Calculated properties

Q: What does r2SCAN+rVV10 give for Al2 Br8 Cd1 in Pc, monoclinic?
A: The volume is 31.0 Å³ per atom.